DFT results

Pt2CuGa (P4/mmm) by anisotropic Eliashberg theory in PBEsol -> superconducting transition temperature from anisotropic Eliashberg theory 0.0 K
cubic Li<sub>2</sub>MgIn (Fm-3m) by anisotropic Eliashberg theory in PBEsol -> superconducting transition temperature from anisotropic Eliashberg theory 0.2 K
tetragonal Ni<sub>5</sub>GaAs (P4/mmm) by anisotropic Eliashberg theory in PBEsol -> superconducting transition temperature from anisotropic Eliashberg theory 0.0 K
trigonal La<sub>2</sub>Th (P-3m1) by anisotropic Eliashberg theory in PBEsol -> superconducting transition temperature from anisotropic Eliashberg theory 10.7 K